Q: What does r²SCAN give for CaCuSi (space group No. 194)?
A: The ΔEf is -0.42 eV atom⁻¹.

Q: What does r²SCAN give for La4NiTl12 (space group No. 229)?
A: The ΔEf is -0.36 eV atom⁻¹.

Q: What does HSE06 give for AgCl5PdRb2 (space group No. 123)?
A: The ΔEf is -1.32 eV atom⁻¹.

Task: estimate the r2SCAN+rVV10 result for CeAc2O4F2 (space group P-3m1).
Answer: ΔEf -3.99 eV atom⁻¹